HfO2(001) (monoclinic, fluorinated, bridging F: 7.6 nm⁻²), F atom (bonded to Hf of the surface; F-surface Hf 1.90 Å) of reacted NF3 (split into NO (with O from the slab, with no bond to the surface) and 3 × F (on Hf)), surface coverage 0.95 nm⁻²; r²SCAN on r²SCAN+rVV10 geometries (remark: one of several forms of this termination; the surface is metastable, as it has a lower form; other products may be lower); Bader charge of F (ground state) -0.68 e; Bader charge of F (with the core hole, counting its charge) 0.05 e; adsorbate's gain of Bader electrons with the core hole (which overstates the charge transfer) 0.29
TiO2(101) (anatase, clean surface), F atom (in ClF2; bonded to Cl; F-Cl 1.73 Å) of reacted ClF3 (split into ClF2 (on O) and F (on Ti)), surface coverage 0.86 nm⁻²; r²SCAN on r²SCAN+rVV10 geometries (remark: other products may be lower); Bader charge of F (ground state) -0.46 e; Bader charge of F (with the core hole, counting its charge) 0.09 e; adsorbate's gain of Bader electrons with the core hole (which overstates the charge transfer) 0.41
hydroxylated α-cristobalite SiO2(101) (single silanols, 4.9 OH/nm²), F atom (in a molecule with no bond to the surface; bonded to Br; accepting 2 H bonds from O; one of 2 alike) of intact adsorbed BrF3, surface coverage 0.61 nm⁻²; r²SCAN on r²SCAN+rVV10 geometries; Bader charge of F (ground state) -0.63 e; Bader charge of F (with the core hole, counting its charge) 0.01 e; adsorbate's gain of Bader electrons with the core hole (which overstates the charge transfer) 0.16; range of the initial-state F 1s shifts over the like atoms (highest less lowest) 0.49 eV
wurtzite ZnO(10-10) fluorinated to 11.9 F/nm², F atom (bonded to Mo; one of 3 alike) of intact adsorbed MoF6, surface coverage 0.75 nm⁻²; r²SCAN on r²SCAN+rVV10 geometries (remark: the surface is metastable, as it has a lower form; partly dissociated, with a bond stretched by over 18%; at best metastable, as a reacted form is lower; a bond of the surface opens); Bader charge of F (ground state) -0.55 e; range of the initial-state F 1s shifts over the like atoms (highest less lowest) 0.56 eV
pristine (0001) facet of α-phase Al2O3, F atom (in F3S; bonded to S; F-S 1.56 Å; one of 2 alike) of reacted SF4 (split into F3S (on O) and F (on Al)), surface coverage 0.73 nm⁻²; r²SCAN on r²SCAN+rVV10 geometries (remark: other products may be lower; less sure, as electrons probably drifted into a level that the hole pulls down); Bader charge of F (with the core hole, counting its charge) 0.03 e; adsorbate's gain of Bader electrons with the core hole (which overstates the charge transfer) 0.27
diamond-cubic Ge (space group Fd-3m), Sn on Ge's site next to interstitial F, at the measured lattice, charge +1, atom: F with 1 Ge at 1.88 Å and 1 Sn at 2.08 Å, part of the defect; DFT-r2SCAN; Bader charge of F (ground state) -0.78 e